DFT results

[optB88-vdW//r2SCAN+rVV10] Si(110) slab with one H adsorbed on each Si atom of the top layer, reaction Si-H* + Ru(dmbd)(CO)3 → Si-Ru(CO)3(dmbd·H)* (Ru(dmbd)(CO)3 = tricarbonyl(2,3-dimethylbutadiene)ruthenium), 1.25 nm² cell (remark: not checked against measurements): reaction energy (from the separated reactants to the adsorbed products) = 0.26 eV